First-principles data

Formula	Space group	Case	Functional	Remark	b(⁹¹Zr) (axial hf coupling, A∥ = a + 2b) [MHz]
m-zirconia	-	H-F pair (H<sub>i</sub>–F<sub>i</sub>), charge -1, spin 1/2, about C1 symmetry, nucleus: Zr with 7 O at 2.11 to 2.30 Å and 1 H at 2.43 Å, with the most spin	PBEsol on HSE06 geometries	hardly checked against measurements for such a metal; this charge is never the stable one; the orbital term is left out, and may be large; the isotropic part lacks core polarization	-8.46
HZO	Pc, No. 7	Hf vacancy defect (VHf), polar orthorhombic phase, Hf and Zr in alternate (001) planes, charge -1, spin 1/2, about C1 symmetry, nucleus: Zr with 7 O at 2.04 to 2.29 Å, 5.12 Å from the atom with the most spin	HSE06	the state is in doubt; the isotropic part lacks core polarization	-0.09